Computed values

[r2SCAN on HSE06 geometries] monoclinic HfO2, Nb at the Hf position paired with Sn at the Hf position (Nb_Hf–Sn_Hf), charge 0, spin 1/2, about C1 symmetry, nucleus: O with 3 Hf at 2.14 to 2.25 Å and 1 Sn at 2.21 Å, 4.0 Å from the atom with the most spin (remark: in a test radical the isotropic part was over 25% off the all-electron value): ¹⁷O isotropic hyperfine coupling constant = -7.36 MHz, ¹⁷O anisotropic hfi parameter (A∥ − a)/2 = -0.91 MHz
[hybrid DFT (HSE06)] alpha-Al2O3 in R-3c, Ga on Al's site next to a vacancy of Al, charge -2, spin 1/2, about C1 symmetry, nucleus: O with 3 Al at 1.77 to 1.85 Å, 2.71 Å from the atom with the most spin: ¹⁷O isotropic hyperfine coupling constant = -4.50 MHz, ¹⁷O anisotropic hfi parameter (A∥ − a)/2 = -4.45 MHz, nuclear quadrupole coupling constant of ¹⁷O = 3.93 MHz, electric field gradient asymmetry parameter = 0.15, Voronoi spin population of the atom = 0.023 electrons, net s-electron spin within the atom's projector augmented-wave sphere = 0.001 electrons